PBE run on AlCuNi (space group F-43m, no. 216), (110) surface, 7.9 Å film finished: work function = 4.38 eV
r2SCAN run on ordered Hf0.5Ti0.5Si (space group P21/m, no. 11), (010) surface, 5.6 Å film finished: work function = 3.97 eV
PBE run on TaW, (100) thin film, about 11 Å thick finished: work function = 4.05 eV
PBE+D3(BJ) run on AlSb (space group R-3m, no. 166), ultrathin sheet, 3 layers finished: work function = 4.07 eV [experiment: AlSb (zincblende, F-43m): work function 4.86 eV]
PBEsol run on In, (001) film, about 7 Å thick, with Ag for the outermost In finished: work function = 4.06 eV
PBE run on B1 CSn, (001) surface, 11.9 Å film finished: work function = 4.12 eV
PBE run on HfSi6Ta2 (space group C222, no. 21), (001) surface, 13.3 Å film finished: work function = 4.26 eV
PBE run on Cl2YZr, neutral point defect V_Cl (next to 3 Y) in a sheet, 36-atom cell (remark: doubtful) finished: work function = 4.65 eV
PBEsol run on CoIn2Ni (space group P4/mmm, no. 123), (110) surface, 6.6 Å film finished: work function = 4.59 eV
LDA run on PdNi (space group P-3m1), (10-10) surface, 9.2 Å film finished: work function = 5.30 eV
PBEsol run on NiAs-type NiS, (10-10) surface, 8.8 Å film finished: work function = 5.38 eV
r²SCAN+rVV10 run on Co2NiSi6 (space group I4/mmm, no. 139), (100) surface, 7.5 Å film finished: work function = 5.16 eV
PBE run on OsS2 (space group Pnnm, no. 58), (100) surface, 13.5 Å film finished: work function = 4.84 eV
PBE run on Ge2W (space group I4/mmm, no. 139), (001) surface, 4.1 Å film finished: work function = 4.51 eV
r²SCAN+rVV10 run on SiTi (space group Cmmm, no. 65), (010) surface, 12.3 Å film finished: work function = 3.62 eV
PBE run on SSc, (001) thin film, about 8 Å thick, with Y for the outermost Sc finished: work function = 2.72 eV